Relaxed structures from a DFT study of Re on Al's site in Al2O3 (R-3c)

They can include metastable forms and reference structures, such as a clean host or a free molecule. Learned potentials proposed many of the starting structures, and made any amorphous part.

A periodic cell (Al75O114Re, charge +3, net moment 1 μB), relaxed in HSE06:
190
Lattice="4.7596 10.9917 -4.3321 7.1393 -9.6178 -4.3321 -11.8989 -1.374 -4.3321" pbc="T T T"
Al 0.005 -0.003 -11.079
Al 0.001 -2.75 -10.592
Al -2.379 1.374 -10.596
Al 2.385 1.378 -10.582
O 1.649 -2.86 -9.751
O -0.724 -1.26 -9.756
O 4.03 -1.262 -9.756
O 1.46 0.002 -9.751
O 4.041 1.264 -9.752
O -0.925 4.122 -9.753
O -3.103 -5.389 -9.744
O -0.92 -4.122 -9.746
O -3.106 -2.865 -9.747
O -3.297 0.002 -9.744
O 6.206 -0.028 -9.735
O -0.731 1.263 -9.745
O -3.106 2.856 -9.745
O 1.656 2.863 -9.748
O -3.112 5.383 -9.749
Al -4.752 -5.495 -8.903
Al 0.002 -5.487 -8.902
Al -2.376 -1.385 -8.939
Al 2.387 -1.374 -8.921
Al 7.124 -1.4 -8.881
Al -4.767 2.754 -8.94
Al 0.011 2.755 -8.937
Al 4.755 2.753 -8.903
Al -2.383 6.872 -8.918
Al -4.753 -8.241 -8.394
Al -2.377 -4.128 -8.424
Al 2.363 -4.107 -8.43
Al -4.774 -0.018 -8.44
Al 0.028 -0.006 -8.446
Al 4.76 -0.001 -8.419
Al 9.516 -0.007 -8.379
Al -2.385 4.145 -8.444
Al 2.385 4.129 -8.425
Al -4.754 8.241 -8.419
O -3.836 -9.619 -7.584
O -6.412 -8.36 -7.592
O -1.648 -8.351 -7.577
O -4.028 -6.757 -7.581
O 0.739 -6.748 -7.574
O -6.215 -5.5 -7.59
O -1.451 -5.493 -7.576
O 3.334 -5.498 -7.596
O 5.5 -4.256 -7.57
O -4.027 -4.234 -7.582
O 0.735 -4.234 -7.575
O -6.415 -2.637 -7.59
O -1.638 -2.636 -7.58
O 3.117 -2.643 -7.585
O 7.87 -2.643 -7.575
O -3.828 -1.37 -7.573
O 0.927 -1.373 -7.58
O 5.685 -1.38 -7.58
O 10.444 -1.376 -7.582
O -6.411 -0.116 -7.579
O -1.637 -0.128 -7.592
O 3.114 -0.116 -7.594
O 7.866 -0.114 -7.579
O -4.038 1.481 -7.581
O 0.726 1.49 -7.576
O 5.492 1.488 -7.589
O 10.247 1.488 -7.591
O -6.221 2.737 -7.586
O 8.065 2.746 -7.589
O -1.452 2.764 -7.587
O 3.304 2.753 -7.584
O -4.028 3.998 -7.571
O 0.726 4.02 -7.582
O 5.489 4.012 -7.581
O -6.411 5.606 -7.585
O -1.653 5.61 -7.581
O 3.106 5.616 -7.579
O -3.836 6.87 -7.592
O 0.921 6.876 -7.573
O -6.414 8.134 -7.596
O -1.651 8.138 -7.584
O -4.029 9.733 -7.581
Al -2.365 1.368 -6.968
Al -4.77 -2.76 -6.753
Al 2.403 1.374 -6.759
Al -4.764 5.508 -6.753
Al -7.138 -6.866 -6.747
Al -2.379 -6.864 -6.736
Al 2.343 -6.789 -6.679
Al 0.02 -2.75 -6.745
Al 9.524 -2.752 -6.735
Al 4.767 -2.736 -6.733
Al -7.149 1.359 -6.74
Al 7.136 1.372 -6.743
Al -0.009 5.511 -6.742
Al 4.759 5.496 -6.738
Al -2.4 9.609 -6.734
Al -4.758 -5.497 -6.259
Al -7.157 -1.384 -6.276
Al -2.369 -1.433 -6.304
Al 2.407 -1.39 -6.285
Al -4.822 2.764 -6.308
Al 0.051 2.791 -6.297
Al 4.764 2.751 -6.259
Al -2.378 6.889 -6.278
Al 7.135 6.872 -6.254
Al 2.323 -9.659 -6.189
Al -0.024 -5.481 -6.249
Al 4.751 -5.452 -6.197
Al 7.141 -1.381 -6.248
Al -9.497 2.761 -6.249
Al 2.381 6.833 -6.248
O 4.008 -9.728 -5.439
O 6.411 -8.155 -5.444
O 1.662 -8.123 -5.426
O -0.921 -6.862 -5.412
O 3.843 -6.864 -5.432
O -3.11 -5.606 -5.413
O 1.644 -5.589 -5.408
O 6.415 -5.628 -5.424
O -5.487 -4.015 -5.417
O -0.738 -3.985 -5.41
O 4.018 -3.996 -5.409
O -8.063 -2.753 -5.423
O 6.217 -2.759 -5.42
O -3.308 -2.737 -5.409
O 1.443 -2.724 -5.408
O -10.211 -1.482 -5.404
O -5.512 -1.514 -5.427
O 4.038 -1.488 -5.423
O -0.752 -1.442 -5.388
O -7.847 0.114 -5.408
O -3.167 0.112 -5.424
O 1.708 0.108 -5.441
O 6.416 0.109 -5.415
O -0.89 1.348 -5.441
O -10.425 1.366 -5.411
O -5.656 1.378 -5.401
O 3.848 1.378 -5.418
O -7.851 2.635 -5.41
O -3.076 2.649 -5.412
O 1.654 2.627 -5.41
O 6.416 2.633 -5.419
O -5.477 4.231 -5.412
O -0.744 4.206 -5.398
O 4.033 4.234 -5.415
O -3.314 5.525 -5.432
O 1.448 5.477 -5.411
O 6.214 5.5 -5.417
O -0.736 6.738 -5.409
O 4.026 6.758 -5.414
O 1.637 8.33 -5.395
O 6.401 8.367 -5.427
O 3.816 9.63 -5.433
Al 4.757 -8.245 -4.565
Al -2.392 -4.124 -4.571
Al 2.367 -4.102 -4.559
Al -4.884 -0.07 -4.584
Al 0.155 -0.054 -4.622
Al -9.492 0.005 -4.552
Al 4.762 -0.007 -4.586
Al 2.392 4.116 -4.569
Al -2.381 4.268 -4.58
Al 4.758 8.237 -4.572
Re -2.38 1.361 -4.152
Al 2.378 -6.865 -4.061
Al -4.768 -2.771 -4.098
Al -0.022 -2.763 -4.08
Al 4.762 -2.748 -4.089
Al -7.15 1.402 -4.08
Al 2.413 1.386 -4.099
Al 0.03 5.49 -4.081
Al 4.755 5.497 -4.094
O 3.102 -2.857 -3.254
O -4.049 -1.235 -3.252
O 3.293 -0.002 -3.253
O 0.699 1.227 -3.268
O -4.023 1.336 -3.275
O 3.108 -5.381 -3.249
O 0.916 -4.115 -3.247
O -1.67 -2.844 -3.239
O 0.686 -1.239 -3.24
O -6.206 0.015 -3.236
O -1.598 0.045 -3.244
O -1.623 2.813 -3.233
O 3.107 2.856 -3.242
O 0.928 4.106 -3.243
O 3.109 5.378 -3.247
Al 2.396 -1.387 -2.405
Al 0.086 2.742 -2.355
Al -2.459 -1.473 -2.32
Al 0.078 -0.02 -1.839

A periodic cell (Al75O114Re, charge +2, net moment 2 μB), relaxed in HSE06:
190
Lattice="4.7596 10.9917 -4.3321 7.1393 -9.6178 -4.3321 -11.8989 -1.374 -4.3321" pbc="T T T"
Al -0.002 0.005 -11.07
Al 0.002 -2.745 -10.586
Al -2.38 1.376 -10.593
Al 2.361 1.382 -10.584
O -3.106 -5.382 -9.754
O -0.922 -4.121 -9.751
O -0.727 -1.259 -9.75
O -3.305 0.002 -9.756
O 6.22 0.004 -9.759
O -3.109 2.859 -9.75
O -3.125 5.369 -9.755
O -3.11 -2.859 -9.748
O 1.653 -2.858 -9.749
O 4.027 -1.253 -9.74
O 1.454 0.005 -9.744
O -0.732 1.264 -9.747
O 4.026 1.274 -9.746
O 1.644 2.873 -9.744
O -0.925 4.13 -9.746
Al -4.758 -5.503 -8.933
Al 0.005 -5.495 -8.917
Al -2.373 -1.368 -8.933
Al 2.372 -1.371 -8.901
Al 7.137 -1.377 -8.9
Al -0.009 2.746 -8.903
Al -4.763 2.752 -8.917
Al 4.751 2.759 -8.896
Al -2.481 6.824 -8.896
Al -4.76 -8.247 -8.425
Al -2.358 -4.126 -8.442
Al 2.38 -4.121 -8.423
Al -4.765 0.02 -8.443
Al 0.003 0.004 -8.426
Al 4.754 0 -8.403
Al 9.522 0.001 -8.401
Al -2.386 4.108 -8.428
Al 2.366 4.104 -8.416
Al -4.774 8.263 -8.416
O -3.838 -9.614 -7.579
O -6.41 -8.354 -7.584
O -1.65 -8.355 -7.578
O -4.022 -6.757 -7.584
O 0.733 -6.764 -7.586
O -6.21 -5.492 -7.576
O -1.454 -5.495 -7.582
O 3.304 -5.5 -7.584
O -4.023 -4.243 -7.593
O 0.733 -4.238 -7.59
O 5.486 -4.237 -7.58
O -6.415 -2.64 -7.585
O -1.65 -2.632 -7.583
O 3.108 -2.635 -7.583
O 7.868 -2.634 -7.586
O -3.829 -1.359 -7.597
O 0.922 -1.371 -7.583
O 5.684 -1.375 -7.585
O 10.44 -1.375 -7.584
O -6.411 -0.118 -7.578
O -1.654 -0.104 -7.582
O 3.106 -0.11 -7.577
O 7.866 -0.114 -7.589
O -4.033 1.488 -7.583
O 0.725 1.488 -7.579
O 5.487 1.486 -7.583
O 10.248 1.488 -7.583
O -6.217 2.75 -7.591
O 3.298 2.748 -7.58
O 8.062 2.746 -7.59
O -1.46 2.751 -7.579
O -4.033 4.014 -7.585
O 0.718 4.01 -7.575
O 5.486 4.009 -7.585
O -6.413 5.61 -7.582
O -1.667 5.621 -7.588
O 3.096 5.611 -7.578
O 0.866 6.828 -7.573
O -3.849 6.876 -7.575
O -6.414 8.136 -7.58
O -4.034 9.739 -7.576
O -1.701 8.152 -7.546
Al -4.745 -2.742 -6.92
Al 0.016 -2.751 -6.753
Al -7.145 1.385 -6.752
Al -7.147 -6.876 -6.748
Al -2.366 -6.871 -6.742
Al 2.384 -6.86 -6.738
Al 9.522 -2.751 -6.746
Al 4.756 -2.75 -6.744
Al -2.387 1.387 -6.744
Al 2.378 1.372 -6.737
Al 7.139 1.377 -6.748
Al -0.052 5.427 -6.683
Al -4.775 5.493 -6.736
Al 4.773 5.485 -6.739
Al -2.414 9.667 -6.698
Al -4.748 -5.543 -6.298
Al 0.018 -5.508 -6.276
Al 4.76 -5.5 -6.255
Al -7.187 -1.361 -6.291
Al 2.382 -1.372 -6.257
Al 7.139 -1.374 -6.264
Al -2.337 -1.342 -6.293
Al -9.521 2.747 -6.26
Al 0.001 2.723 -6.253
Al 4.756 2.748 -6.256
Al -4.759 2.767 -6.277
Al 7.127 6.865 -6.271
Al 2.369 -9.584 -6.213
Al 2.426 6.847 -6.208
Al -2.411 6.858 -6.214
O -3.251 -2.783 -5.457
O 4.033 -9.743 -5.422
O 1.641 -8.122 -5.413
O 6.413 -8.134 -5.415
O -0.931 -6.859 -5.413
O 3.836 -6.878 -5.422
O -3.121 -5.588 -5.404
O 1.656 -5.61 -5.422
O 6.41 -5.611 -5.417
O -5.528 -4.009 -5.429
O -0.691 -4.016 -5.43
O 4.034 -4.013 -5.416
O -8.049 -2.746 -5.407
O 1.463 -2.746 -5.417
O 6.219 -2.746 -5.415
O -10.238 -1.485 -5.413
O -5.477 -1.456 -5.44
O -0.725 -1.492 -5.413
O 4.034 -1.488 -5.417
O -7.864 0.113 -5.414
O -3.122 0.09 -5.404
O 1.652 0.111 -5.413
O 6.412 0.11 -5.416
O -10.442 1.375 -5.415
O -5.695 1.402 -5.432
O -0.931 1.36 -5.413
O 3.835 1.376 -5.416
O -7.872 2.638 -5.418
O -3.115 2.623 -5.414
O 1.647 2.633 -5.414
O 6.409 2.637 -5.419
O -5.489 4.236 -5.422
O -0.738 4.217 -5.407
O 4.026 4.238 -5.423
O -3.308 5.485 -5.41
O 1.447 5.496 -5.422
O 6.215 5.494 -5.423
O -0.739 6.754 -5.421
O 4.05 6.759 -5.411
O 1.653 8.339 -5.435
O 6.419 8.358 -5.414
O 3.85 9.614 -5.412
Al 4.763 -8.243 -4.573
Al -2.27 -4.173 -4.597
Al 2.381 -4.126 -4.582
Al -9.522 0.007 -4.57
Al 0.008 -0.004 -4.571
Al 4.754 0.005 -4.598
Al -4.769 0.12 -4.592
Al -2.39 4.109 -4.562
Al 2.379 4.116 -4.572
Al 4.775 8.244 -4.56
Al 2.381 -6.869 -4.092
Re -4.745 -2.756 -4.136
Al 4.748 -2.761 -4.106
Al 0.022 -2.742 -4.098
Al -7.158 1.385 -4.096
Al -2.359 1.371 -4.086
Al 2.376 1.374 -4.093
Al -0.002 5.493 -4.065
Al 4.76 5.494 -4.09
O 3.106 -5.384 -3.256
O 0.918 -4.124 -3.253
O -1.67 -2.884 -3.263
O -6.195 -0.005 -3.266
O 3.299 -0.007 -3.251
O 3.106 2.858 -3.252
O 3.106 5.384 -3.257
O 3.108 -2.862 -3.249
O -4.003 -1.281 -3.219
O 0.727 -1.265 -3.245
O -1.453 -0.01 -3.245
O -4.027 1.247 -3.248
O 0.728 1.259 -3.248
O -1.651 2.855 -3.248
O 0.922 4.12 -3.249
Al -2.304 -1.379 -2.36
Al 2.373 -1.385 -2.408
Al 0.002 2.746 -2.406
Al 0.018 0.012 -1.921

A periodic cell (Al75O114Re, charge +2, net moment 2 μB), relaxed in HSE06:
190
Lattice="4.7596 10.9917 -4.3321 7.1393 -9.6178 -4.3321 -11.8989 -1.374 -4.3321" pbc="T T T"
Al 0.006 0.001 -11.098
Al 0.015 -2.766 -10.607
Al -2.375 1.391 -10.602
Al 2.382 1.374 -10.59
O -3.119 -2.875 -9.762
O -0.717 -1.266 -9.759
O -3.301 0.005 -9.75
O -0.921 4.123 -9.751
O -3.104 5.387 -9.752
O -3.118 -5.386 -9.747
O -0.927 -4.125 -9.748
O 1.651 -2.864 -9.747
O 4.033 -1.265 -9.745
O 1.461 -0.009 -9.749
O 6.217 -0.001 -9.748
O -0.729 1.253 -9.74
O 4.029 1.259 -9.744
O -3.105 2.862 -9.747
O 1.649 2.857 -9.745
Al -2.378 -1.39 -9.086
Al -4.777 -5.501 -8.911
Al 0.007 -5.505 -8.914
Al 2.392 -1.387 -8.911
Al 7.137 -1.376 -8.913
Al 4.76 2.743 -8.902
Al -4.754 2.763 -8.909
Al 0 2.753 -8.909
Al -2.393 6.869 -8.904
Al -2.39 -4.175 -8.457
Al -4.793 0.037 -8.455
Al 0.048 0.01 -8.462
Al -4.759 -8.24 -8.42
Al 2.398 -4.135 -8.44
Al 4.755 -0.001 -8.421
Al 9.519 0 -8.429
Al -2.378 4.138 -8.436
Al 2.381 4.099 -8.419
Al -4.759 8.245 -8.423
O -3.838 -9.615 -7.58
O -6.408 -8.355 -7.579
O -1.656 -8.356 -7.577
O 0.726 -6.765 -7.579
O -4.03 -6.747 -7.579
O -6.213 -5.485 -7.582
O -1.455 -5.497 -7.577
O 3.307 -5.501 -7.584
O 0.751 -4.266 -7.594
O -4.022 -4.212 -7.569
O 5.487 -4.231 -7.585
O -1.597 -2.665 -7.622
O -6.444 -2.639 -7.596
O 3.095 -2.639 -7.582
O 7.865 -2.635 -7.589
O -3.858 -1.399 -7.605
O 0.899 -1.377 -7.569
O 5.678 -1.375 -7.583
O 10.441 -1.373 -7.581
O -6.409 -0.115 -7.578
O -1.671 -0.08 -7.593
O 3.098 -0.117 -7.58
O 7.87 -0.113 -7.581
O -4.023 1.475 -7.573
O 0.722 1.482 -7.578
O 5.485 1.481 -7.58
O 10.247 1.483 -7.58
O -6.211 2.744 -7.58
O 3.303 2.741 -7.578
O 8.065 2.746 -7.582
O -1.45 2.771 -7.588
O -4.025 4.005 -7.584
O 0.733 4.009 -7.58
O 5.49 4.003 -7.577
O -6.409 5.605 -7.584
O -1.646 5.617 -7.589
O 3.117 5.598 -7.577
O -3.838 6.868 -7.585
O 0.934 6.874 -7.588
O -6.411 8.128 -7.587
O -1.666 8.135 -7.578
O -4.036 9.73 -7.579
Al -4.87 -2.799 -6.757
Al 0.098 -2.821 -6.762
Al 9.518 -2.757 -6.766
Al 7.133 1.375 -6.762
Al -7.137 -6.865 -6.746
Al -2.38 -6.876 -6.736
Al 2.378 -6.868 -6.734
Al 4.752 -2.751 -6.749
Al -7.142 1.377 -6.735
Al 2.38 1.375 -6.736
Al -2.388 1.484 -6.73
Al -4.754 5.493 -6.749
Al 0.001 5.495 -6.738
Al 4.767 5.48 -6.725
Al -2.392 9.62 -6.729
Al -4.751 -5.512 -6.255
Al 0.001 -5.523 -6.258
Al 4.757 -5.496 -6.257
Al -7.161 -1.36 -6.256
Re -2.366 -1.383 -6.301
Al 2.387 -1.359 -6.255
Al 7.118 -1.381 -6.276
Al -9.52 2.744 -6.258
Al 4.758 2.747 -6.257
Al -4.778 2.752 -6.255
Al 0.015 2.76 -6.256
Al -2.38 6.868 -6.257
Al 7.144 6.868 -6.255
Al 2.377 -9.615 -6.237
Al 2.382 6.867 -6.235
O 4.033 -9.732 -5.418
O 1.649 -8.132 -5.41
O 6.41 -8.13 -5.413
O -0.925 -6.873 -5.409
O 3.835 -6.87 -5.416
O -3.102 -5.609 -5.411
O 1.647 -5.608 -5.415
O 6.406 -5.608 -5.412
O -5.477 -4.005 -5.414
O -0.72 -3.985 -5.427
O 4.026 -4.01 -5.42
O -3.274 -2.763 -5.385
O -8.059 -2.746 -5.418
O 1.447 -2.743 -5.412
O 6.212 -2.747 -5.415
O -10.247 -1.486 -5.414
O -5.473 -1.501 -5.43
O 4.026 -1.486 -5.421
O -0.721 -1.419 -5.406
O -7.87 0.115 -5.411
O -3.149 0.145 -5.379
O 1.647 0.118 -5.409
O 6.416 0.114 -5.41
O -10.444 1.377 -5.41
O -5.689 1.373 -5.411
O -0.939 1.379 -5.421
O 3.838 1.374 -5.414
O -7.871 2.637 -5.414
O -3.115 2.644 -5.41
O 1.654 2.635 -5.412
O 6.417 2.64 -5.416
O -5.487 4.233 -5.422
O -0.727 4.235 -5.417
O 4.034 4.232 -5.412
O -3.3 5.495 -5.42
O 1.458 5.495 -5.417
O 6.219 5.498 -5.413
O -0.726 6.758 -5.424
O 4.033 6.758 -5.417
O 1.653 8.357 -5.422
O 6.411 8.357 -5.423
O 3.836 9.616 -5.419
Al 4.758 -8.241 -4.577
Al 2.389 -4.138 -4.571
Al -9.523 0.001 -4.57
Al 4.751 -0.002 -4.581
Al -2.372 4.135 -4.57
Al 2.381 4.124 -4.571
Al 4.764 8.242 -4.579
Al -2.34 -4.187 -4.525
Al -4.817 0.006 -4.532
Al 0.034 0.076 -4.516
Al 2.379 -6.874 -4.088
Al 4.74 -2.758 -4.109
Al -7.156 1.379 -4.087
Al 2.398 1.387 -4.086
Al 0 5.495 -4.092
Al 4.762 5.492 -4.088
Al -4.796 -2.756 -4.047
Al 0.042 -2.78 -4.041
Al -2.384 1.406 -4.048
O 3.112 -5.386 -3.251
O -1.636 -2.855 -3.268
O 3.098 -2.862 -3.257
O -4.031 -1.268 -3.26
O 0.722 -1.257 -3.255
O -1.459 0.009 -3.255
O 3.111 5.382 -3.251
O 0.931 -4.142 -3.243
O -6.226 -0.003 -3.247
O 3.299 0.005 -3.248
O -4.038 1.259 -3.241
O 0.737 1.275 -3.24
O -1.644 2.869 -3.244
O 3.112 2.864 -3.246
O 0.925 4.125 -3.247
Al -2.378 -1.372 -2.401
Al 2.381 -1.374 -2.406
Al 0.005 2.761 -2.395
Al 0 0.003 -1.898

A periodic cell (Al75O114Re, net moment 2 μB), relaxed in HSE06:
190
Lattice="4.7596 10.9917 -4.3321 7.1393 -9.6178 -4.3321 -11.8989 -1.374 -4.3321" pbc="T T T"
Al 0.002 0 -11.09
Al 0.006 -2.757 -10.602
Al -2.374 1.378 -10.596
Al 2.383 1.372 -10.591
O -3.115 -5.388 -9.75
O -0.921 -4.138 -9.771
O -3.108 -2.866 -9.769
O -0.716 -1.26 -9.779
O -3.305 -0.002 -9.767
O 1.466 -0.004 -9.752
O -0.713 1.271 -9.772
O 1.65 -2.861 -9.75
O 4.033 -1.261 -9.746
O 6.217 0.002 -9.748
O 4.031 1.261 -9.745
O -3.107 2.856 -9.748
O 1.653 2.851 -9.747
O -0.925 4.119 -9.749
O -3.116 5.376 -9.746
Al -2.362 -1.378 -8.982
Al -4.768 -5.499 -8.904
Al 0.002 -5.498 -8.909
Al 2.386 -1.38 -8.905
Al 7.139 -1.375 -8.91
Al -0.001 2.75 -8.907
Al 4.758 2.747 -8.902
Al -4.758 2.754 -8.903
Al -2.395 6.863 -8.903
Al 0.032 0.013 -8.453
Al -4.759 -8.244 -8.424
Al -2.386 -4.156 -8.445
Al 2.385 -4.125 -8.427
Al -4.777 0.017 -8.446
Al 4.76 0 -8.423
Al 9.519 -0.001 -8.436
Al -2.38 4.124 -8.424
Al 2.378 4.111 -8.422
Al -4.759 8.246 -8.424
O -1.588 -2.696 -7.672
O -1.633 -0.017 -7.679
O -3.833 -9.619 -7.588
O -6.412 -8.355 -7.585
O -1.654 -8.357 -7.58
O -4.033 -6.762 -7.581
O 0.725 -6.757 -7.578
O -6.219 -5.501 -7.586
O -1.459 -5.508 -7.585
O 3.303 -5.489 -7.574
O -4.034 -4.239 -7.583
O 0.74 -4.247 -7.586
O 5.491 -4.231 -7.581
O -6.422 -2.64 -7.582
O 3.11 -2.635 -7.585
O 7.868 -2.636 -7.586
O -3.894 -1.399 -7.639
O 0.924 -1.372 -7.584
O 5.682 -1.374 -7.583
O 10.443 -1.375 -7.592
O -6.414 -0.108 -7.583
O 3.11 -0.112 -7.579
O 7.868 -0.113 -7.589
O -4.035 1.487 -7.582
O 0.738 1.489 -7.585
O 5.488 1.486 -7.582
O 10.248 1.486 -7.591
O -6.218 2.749 -7.58
O 3.305 2.746 -7.579
O 8.062 2.748 -7.584
O -1.453 2.762 -7.581
O -4.034 4.012 -7.586
O 0.73 4.006 -7.579
O 5.487 4.01 -7.577
O -6.408 5.607 -7.587
O -1.657 5.605 -7.575
O 3.109 5.601 -7.582
O -3.839 6.87 -7.582
O 0.916 6.851 -7.553
O -6.408 8.13 -7.591
O -1.656 8.13 -7.576
O -4.029 9.729 -7.579
Al 9.521 -2.749 -6.754
Al 7.14 1.373 -6.752
Al -7.141 -6.871 -6.739
Al -2.383 -6.876 -6.736
Al 2.374 -6.859 -6.728
Al -4.794 -2.778 -6.718
Al 0.037 -2.769 -6.744
Al 4.76 -2.748 -6.739
Al -7.139 1.377 -6.735
Al -2.386 1.405 -6.729
Al 2.384 1.374 -6.736
Al -4.758 5.495 -6.741
Al -0.005 5.487 -6.731
Al 4.758 5.494 -6.736
Al -2.381 9.618 -6.735
Al -4.762 -5.504 -6.254
Al -0.004 -5.503 -6.259
Al 4.76 -5.496 -6.256
Al -7.143 -1.37 -6.256
Re -2.365 -1.356 -6.293
Al 2.384 -1.372 -6.254
Al 7.134 -1.375 -6.265
Al -9.521 2.746 -6.259
Al 0.003 2.748 -6.259
Al 4.761 2.75 -6.257
Al -4.762 2.75 -6.251
Al -2.379 6.871 -6.257
Al 2.372 6.867 -6.254
Al 7.138 6.868 -6.257
Al 2.381 -9.608 -6.249
O 4.033 -9.729 -5.417
O 1.646 -8.13 -5.403
O 6.412 -8.133 -5.417
O -0.923 -6.874 -5.413
O 3.837 -6.864 -5.408
O -3.111 -5.631 -5.411
O 1.648 -5.61 -5.412
O 6.411 -5.609 -5.415
O -5.529 -4.036 -5.419
O -0.727 -4.008 -5.423
O 4.037 -4.011 -5.414
O -3.391 -2.872 -5.36
O 1.487 -2.767 -5.42
O -8.066 -2.747 -5.413
O 6.217 -2.747 -5.416
O -10.246 -1.483 -5.409
O -5.496 -1.49 -5.415
O -0.597 -1.488 -5.364
O 4.033 -1.486 -5.416
O -7.871 0.113 -5.414
O 1.666 0.12 -5.409
O 6.404 0.116 -5.427
O -3.188 0.258 -5.353
O -10.442 1.374 -5.415
O -5.7 1.385 -5.408
O -0.925 1.375 -5.419
O 3.843 1.377 -5.413
O -7.875 2.638 -5.415
O 1.653 2.636 -5.414
O 6.413 2.64 -5.418
O -3.108 2.687 -5.417
O -5.488 4.236 -5.417
O -0.723 4.235 -5.411
O 4.031 4.233 -5.415
O -3.304 5.506 -5.413
O 1.459 5.492 -5.407
O 6.215 5.495 -5.415
O -0.732 6.756 -5.41
O 4.029 6.757 -5.419
O 1.65 8.357 -5.419
O 6.413 8.353 -5.414
O 3.836 9.616 -5.42
Al 4.759 -8.242 -4.576
Al -2.375 -4.153 -4.562
Al 2.39 -4.131 -4.572
Al -9.519 0.001 -4.572
Al -4.794 0.004 -4.551
Al 4.76 -0.002 -4.573
Al -2.376 4.139 -4.571
Al 2.381 4.121 -4.572
Al 4.761 8.242 -4.58
Al 0.025 0.032 -4.547
Al 2.377 -6.873 -4.088
Al -4.767 -2.768 -4.072
Al 4.756 -2.751 -4.093
Al 0.021 -2.749 -4.075
Al -7.148 1.381 -4.09
Al -2.402 1.397 -4.073
Al 2.393 1.378 -4.09
Al 0.004 5.495 -4.09
Al 4.759 5.494 -4.092
O -1.651 -2.863 -3.257
O -4.037 -1.259 -3.251
O -1.456 0.006 -3.255
O 3.107 5.381 -3.254
O 3.107 -5.387 -3.248
O 0.925 -4.126 -3.246
O 3.111 -2.864 -3.246
O 0.744 -1.258 -3.226
O -6.226 0.004 -3.245
O 3.305 0.002 -3.246
O -4.046 1.281 -3.212
O 0.736 1.268 -3.246
O -1.65 2.866 -3.244
O 3.11 2.862 -3.248
O 0.923 4.121 -3.246
Al -2.381 -1.373 -2.42
Al 2.388 -1.375 -2.4
Al 0.001 2.75 -2.403
Al 0.004 -0.004 -1.917
